HfSiC2 [P3m1] was studied in PBEsol, where its incompressibility equals 170 GPa. Within PET-MAD-S 1.6 (machine-learned potential), Ca2ZnSi [Amm2] is found to have an incompressibility of 44 GPa. ZnHg3W2O8 [P1] was studied in PBEsol, where its incompressibility equals 50 GPa. YPd2Al3 [P6/mmm] was studied in PBEsol, where its incompressibility equals 124 GPa. Mg2Hg2Te3Se [Fmm2] was studied in B3LYP+SOC, where its incompressibility equals 36 GPa. Within MACE-MPA-0 (machine-learned potential), Y6NiPdAg4 [C2/m] is found to have an incompressibility of 70 GPa. HgZn5Te6 [C222] was studied in Stillinger-Weber (force field), where its incompressibility equals 52 GPa. Sc2YN3 [Cmcm] was studied in PET-OMat-S (machine-learned potential), where its incompressibility equals 173 GPa. Within PBEsol, Hg3ZnSe3Te [R3m] is found to have an incompressibility of 51 GPa. Within MACE-MPA-0 (machine-learned potential), BaLaAuTe3 [Cmcm] is found to have an incompressibility of 31 GPa. BaMgGe [Pnma] was studied in SevenNet-0 (machine-learned potential), where its incompressibility equals 26 GPa. AlMo7 [P4/mmm] was studied in PET-OMat-S (machine-learned potential), where its incompressibility equals 218 GPa. Within PET-OMat-S (machine-learned potential), Zr5Cr [P4/mmm] is found to have an incompressibility of 88 GPa. La2ZrN3 [P-3m1] was studied in HSE06, where its incompressibility equals 171 GPa. Within r2SCAN, LiHgBiF6 [P3] is found to have an incompressibility of 74 GPa. KNaSbH [P3m1] was studied in PBEsol, where its incompressibility equals 15 GPa. Within PBEsol, TaRuBi [F-43m] is found to have an incompressibility of 174 GPa. Within PET-OMat-S (machine-learned potential), Cu2TlAlSe4 [I-42m] is found to have an incompressibility of 54 GPa. MgHg4SeTe4 [Imm2] was studied in PBEsol, where its incompressibility equals 42 GPa. hafnium monosilicide (HfSi) [Fm-3m] was studied in PET-OMAD-S (machine-learned potential), where its incompressibility equals 121 GPa. Ta4GaSi [I422] was studied in MACE-MPA-0 (machine-learned potential), where its incompressibility equals 219 GPa. Within LDA, Ge4Se2STe [Cmmm] is found to have an incompressibility of 68 GPa. Within PET-OMat-S+D3(BJ) (machine-learned potential), SrGeN2 [I-42d] is found to have an incompressibility of 115 GPa. Within HSE06, MgTiIrRh [F-43m] is found to have an incompressibility of 204 GPa. VPb2Cl6 [C2/m] was studied in rVV10, where its incompressibility equals 29 GPa. K3HCl2 [P-3m1] was studied in PBEsol, where its incompressibility equals 16 GPa. Ti6AlGaC2 [Fm-3m] was studied in PET-OMAD-S (machine-learned potential), where its incompressibility equals 148 GPa. ZnSc2O4 spinel was studied in PET-MAD-S 1.6 (machine-learned potential), where its incompressibility equals 163 GPa. Cd2AgAu5 [I4/mmm] was studied in HSE06, where its incompressibility equals 118 GPa. Within PBEsol, Ca2CuSnN [P4/mmm] is found to have an incompressibility of 67 GPa. Within MACE-MPA-0 (machine-learned potential), Hf4CoPd [P4/mmm] is found to have an incompressibility of 129 GPa. Within HISS, VCuAl2 [P4/mmm] is found to have an incompressibility of 146 GPa.